Calculated properties

| crystal | symmetry | functional | electron effective mass [m_e] |
|---|---|---|---|
| Ti2NiPtSn2 | Pm | DFT (r2SCAN) | 1.20 |
| ZrB12H12 | C2/c, #15 | DFT (r2SCAN) | 0.86 |